First-principles data

[BLYP] MoP₂ [Fd-3m]: energy of formation = 0.15 eV/atom
[HSE06] Cd₄SeTe₃ [Pm], -1.5% biaxial strain in the (001) plane, other dimensions held: mean distance to the nearest neighbour = 2.726 Å, shortest distance from Te to its first shell of neighbours = 2.788 Å, longest distance from Te to its first shell of neighbours = 2.838 Å
[LDA] Al₅Rh₄Ta [P4/mmm], on the lattice of TaNi4Al5: density of states within about 0.2 eV of the Fermi level = 0.291 states/eV per atom
[PET-OMAD-S (machine-learned potential)] BiPtTe [Pmn2₁], +0.8% uniaxial strain along [001]: lowest optical phonon at the zone centre (negative if imaginary) = 45.63 cm⁻¹
[PBEsol] CuLaN [P4/nmm]: lowest optical phonon at the zone centre (negative if imaginary) = 31.98 cm⁻¹
[r²SCAN] CdK₂Te₂ [Ibam]: energy of formation = -1.05 eV/atom
[PET-OMat-S (machine-learned potential)] NiPt₃Mo₂ [P-6m2]: bulk modulus = 227 GPa
[r2SCAN+D3(BJ)] Hf3S2Se2Te2 [P3m1]: lowest optical phonon at the zone centre (negative if imaginary) = 16.43 cm⁻¹
[MACE-MPA-0 (machine-learned potential)] SnHfCd₂O₆ [R3], +3% biaxial strain in the (0001) plane: energy relative to the unstrained cell = 21.96 meV/atom, mean in-plane stress, positive in tension = 8.933 GPa
[LDA] ZnMgO₂ [P3m1], +2% biaxial strain in the (0001) plane: volume = 11.5 Å³/atom
[HSE03] Sn₂MoHfS₈ [C2/m], at 2 GPa: volume = 22.2 Å³/atom
[r2SCAN+D3(BJ)] BiSbSeTe₂ [P2/m]: mean distance from Sb to its 6 nearest neighbours = 3.011 Å
[r²SCAN] ZnAg [R-3m]: density = 9.136 g/cm³, mean distance to the nearest neighbour = 2.771 Å, lattice constant a = 2.858 Å, lattice constant c = 13.35 Å, mean distance from the Zn site to its 12 nearest neighbours = 2.814 Å
[PBEsol] InNaSeTe [R3m]: energy of formation = -0.57 eV/atom
[PET-MAD-S 1.6+D3(BJ) (machine-learned potential)] GaInTe₅ [Cmc2₁]: energy of formation = -0.30 eV/atom
[r2SCAN+SOC] Ag₈TiHfMg₂ [Immm] (remark: doubtful: it includes the strain energy of another functional's geometry): energy of formation = -0.07 eV/atom
[r²SCAN] Mn₂MgP₂ [P-3m1] (remark: doubtful): shear modulus (Hill average) = 35.48 GPa, Young's modulus (Hill average) = 90.73 GPa, elastic constant C11 = 123.8 GPa, elastic constant C12 = 53.37 GPa, elastic constant C13 = 30.28 GPa, elastic constant C33 = 140.0 GPa
[rMS-RPBEl] Sn2GePb9 [P3m1]: energy of formation = 0.24 eV/atom
[MACE-MPA-0 (machine-learned potential)] GaCa₃AsO₃ [P6₃/mmc] (remark: without LO-TO splitting): top optical phonon = 774 cm-1
[HSE06] Be₂Rb₂Br₅Cl [Cm]: calculated band gap = 5.56 eV
[r²SCAN] In2Ga3AsBi4 [Imm2]: volume = 32.5 Å³/atom
[r²SCAN] In₄TlI₄Br [Immm]: highest zone-centre vibration of the computed cell = 86.55 cm⁻¹, energy of mixing from TlIn4I5 and TlIn4Br5 in the Immm structure = 2.917 meV/atom
[r²SCAN] Zn₂STe [P-4m2], -0.8% uniaxial strain along [001]: volume = 23.8 Å³/atom
[r²SCAN] InAl4PAs4 [R3m], +3% biaxial strain in the (0001) plane: volume = 24.5 Å³/atom